Computed values

At the r2SCAN meta-GGA level, FrOsF6 (francium osmium fluoride) [#148] shows a volume of 18.7 Å³ per atom.
According to r2SCAN meta-GGA, KGdB4H16 [#14] has a site moments (Gd) of 6.87 μB.
At the r2SCAN meta-GGA level, the Rh-Ir-Pd compound Rh2IrPd [#166] shows an absorption of a small sphere in water (400 to 700 nm) of 7.6 μm²/μm³ and an absorption of a small sphere in water (700 to 1350 nm) of 1.5 μm²/μm³.
At the r2SCAN meta-GGA level, the Au-In-Al-Sn compound Au4In2AlSn3 [#156] shows a states at the Fermi level of 0.32 per eV per atom.
According to r2SCAN meta-GGA, the Ca-La-Rh-Cu compound CaLaRhCu [#38] has an interband ε2 (3 eV) of 13 and an interband ε2 (5 eV) of 4.9.
According to r²SCAN+rVV10, the Ba-Ir-Al compound Ba2IrAl [#160] has an electrons per atom (filled shells, Ba 5p) of 6.0, a band centre from the Fermi level (filled shells, Ba 5p) of -14.11 eV, an electrons per atom (filled shells, Ir 5d) of 8.5, a band centre from the Fermi level (filled shells, Ir 5d) of -2.41 eV, an electrons per atom (filled shells, Al 3p) of 2.4 and a band centre from the Fermi level (filled shells, Al 3p) of -2.65 eV.
At the r2SCAN meta-GGA level, the La-Cu-Ag compound La8CuAg2 [#12] shows a colour CIELAB (L*) of 86, a colour CIELAB (a*) of -1, a colour CIELAB (b*) of 5 and a colour CIELAB (C*) of 5.
At the r2SCAN meta-GGA level, barium pernitride [#15] shows a mean Bader charge (Ba) of 1.40 e and a mean Bader charge (N) of -0.70 e.
At the r²SCAN+U level, RbRa2Ni2F9 (rubidium radium nickel fluoride) [#160] shows a formation energy of -3.21 eV per atom.
At the r²SCAN+rVV10 level, Cs2Se5 (cesium selenide) [#19] shows a bulk modulus of 14 GPa.
At the r²SCAN+rVV10 level, Rb2AlBS4 [Fddd] shows a mean Bader basin volume (Rb) of 29.1 Å³, a mean Bader basin volume (Al) of 4.9 Å³, a mean Bader basin volume (B) of 4.2 Å³ and a mean Bader basin volume (S) of 34.5 Å³.
According to r2SCAN meta-GGA, Zr4ZnP (zirconium zinc phosphide) [#124] has a colour CIELAB (L*) of 80, a colour CIELAB (a*) of 1, a colour CIELAB (b*) of 4 and a colour CIELAB (C*) of 4.
According to r2SCAN meta-GGA, Tm4Na5Si4O16F [#82] has an electron density of states mass of 0.49 m_e, an effective density of conduction states at 300 K of 8.7e+18 per cm³, a distance to the next conduction band of 1.16 eV, a hole mass of 9.0 m_e, a hole density of states mass of 12 m_e and an effective density of valence states at 300 K of 1e+21 per cm³.
At the r2SCAN meta-GGA level, MgCuGe (magnesium copper germanide) [#139] shows a reflectance (450 nm) of 42 %, a reflectance (550 nm) of 45 %, a reflectance (633 nm) of 55 % and a reflectance (650 nm) of 57 %.
At the r2SCAN meta-GGA level, HfTaN [P4/nmm] shows a states at the Fermi level per eV per atom of its element (Hf 5d) of 0.44, a states at the Fermi level per eV per atom of its element (Ta 5d) of 0.68 and a states at the Fermi level per eV per atom of its element (N 2p) of 0.14.
At the HSE06 hybrid DFT level, YbRe3O12 (ytterbium rhenium oxide) [#176] shows a calculated band gap of 4.50 eV.
At the r2SCAN meta-GGA level, Ga2Ti7O6 (gallium titanium oxide) [#12] shows a mean Bader charge (Ga) of -1.45 e, a mean Bader charge (Ti) of 1.57 e and a mean Bader charge (O) of -1.35 e.
According to r2SCAN meta-GGA, Y2PtAu [Amm2] has a volume of 22.9 Å³ per atom.
According to r2SCAN meta-GGA, the Ca-Pd-Cu-Al compound CaPdCuAl [#160] has an absorption of a small sphere in water (400 to 700 nm) of 38 μm²/μm³ and an absorption of a small sphere in water (700 to 1350 nm) of 4.9 μm²/μm³.
At the r2SCAN meta-GGA level, the Ba-Ag-In compound BaAg4In6 [#187] shows a calculated band gap of 0.00 eV.
According to r²SCAN shifted to the HSE06 gap, K4Pa3TaN8 [R-3m] has an onset of direct absorption at 1 per μm of 3.00 eV, a calculated onset above band gap of 0.28 eV, an onset of direct absorption at 10 per μm of 3.26 eV, a direct absorption at 589 nm of 0.00 per μm and an efficiency of an ideal solar cell 0.5 μm thick by direct absorption of 4.2 %.
According to r2SCAN meta-GGA, the Fe-Pt-Cu compound Fe2Pt9Cu [#123] has a sizes of spin moments (with spin-orbit coupling, Fe) of 3.54 μB and a net spin moment (with spin-orbit coupling) of 9.09 μB per formula unit.
According to r²SCAN+rVV10, C10H11Cl5N2Re [P21/m] has an electrons per atom (filled shells, N 2p) of 3.2, a band centre from the valence band top (filled shells, N 2p) of -6.20 eV, an electrons per atom (filled shells, H 1s) of 0.6, a band centre from the valence band top (filled shells, H 1s) of -6.42 eV, an electrons per atom (filled shells, Re 5d) of 4.9 and a band centre from the valence band top (filled shells, Re 5d) of -2.85 eV.
According to r²SCAN+U, FeAuO3 [C2/m] has an elastic constant (C11) of 179 GPa, an elastic constant (C12) of 149 GPa, an elastic constant (C13) of 89.0 GPa, an elastic constant (C22) of 354 GPa, an elastic constant (C23) of 86.0 GPa and an elastic constant (C33) of 233 GPa.